Simulation summary

Mg$_{10}$Zn$_{10}$Ge$_{2}$Si$_{18}$AsN$_{39}$ in P1 | r2SCAN | incompressibility 189 GPa